First-principles data

| Crystal | Case | Functional | Remark | Initial-state O 1s core-level shift (CLS) from the mean O binding energy in the defect-free film [eV] | Initial-state O 1s core-level binding energy shift relative to the same atom in the defect-free structure [eV] |
|---|---|---|---|---|---|
| amorphous InGaZnO4 | O atom (bonded to 1 Ga and 2 Zn; 3.40 Å from the defect) at an O vacancy holding one H (charge +1; as H on metal; the missing O was bonded to 1 Ga and 2 Zn; nearest metals Zn at 1.8 Å, Zn at 2.6 Å, Ga at 3.5 Å, Zn at 3.6 Å and Zn at 3.6 Å) | DFT-r2SCAN | not checked against measurements; a learned potential made the glass; includes a lasting rearrangement of the glass; without the cell's charged background, about 0.2 eV higher per unit of positive charge; with the core hole its sign may differ | -0.15 | -0.17 |